DFT results

PtS (P42/mmc), -1.5% biaxial strain in the (001) plane; GFN1-xTB (tight binding) (remark: doubtful: it relaxed to a cell whose proportions differ from the given one's by over 8%); elastic strain energy: 2.255 meV/atom; mean in-plane stress (negative in compression): -1.216 GPa